First-principles data

Ti-Fe-Zn compound TiFe4Zn (space group F-43m), magnesium dopant on a zinc site (Mg_Zn), substituted fraction x = 1/4 / optB86b-vdW (remark: doubtful) / DOS within ~0.4 eV of E_F 0.879 states/eV per atom / spin polarisation near the Fermi level -6.27 % / total magnetic moment per cell 23.46 μB / maximum site-projected spin moment 1.733 μB
lanthanum niobium silicide LaNbSi3 (space group P63/mmc), (11-20) slab, t_film = 12.4 Å / r2SCAN / DOS within ~0.2 eV of E_F 0.605 states/eV per atom
ordered Zr0.75Ti0.25Te3 (space group Cm) / PET-OMat-S (machine-learned potential) (remark: doubtful: it includes the strain energy of another functional's geometry) / ΔH_mix relative to ZrTe3 (P21/m) and TiTe3 (P21/m) 7.066 meV atom⁻¹
vanadium molybdenum nitride V3Mo5N8 (space group P2/m), neutral vanadium-on-molybdenum antisite (site 1 of 4), 32-atom supercell, referenced to the pure elements / BLYP (remark: doubtful: it includes the strain energy of another functional's geometry) / ΔE_f -1.77 eV
Mg-Th compound Mg2Th (space group Fd-3m), neutral magnesium-on-thorium antisite (Mg_Th), Mg-rich environment, 24 atoms per supercell / HSE06 (remark: doubtful: it includes the strain energy of another functional's geometry) / ΔE_f 0.10 eV
stannite Cu2SiTe4Zn, arsenic dopant on a tellurium site (As_Te), substituted fraction x = 1/16 / AM05 / theoretical max. energy gap near E_F 0.281 eV / theoretical ε(lowest unoccupied) − ε(highest occupied) 0.000 eV [lab value: undoped Cu2SiTe4Zn (tetragonal, I-42m): band gap = 1.47 eV]
NiPS (space group P21/c), (010) slab, t_film = 8.2 Å / HSE06 / theoretical E_gap 0.00 eV
Hf-Pd compound Hf5Pd3 (space group P4/mmm), (110) slab, t_film = 9.1 Å / HSE06 / work function 3.81 eV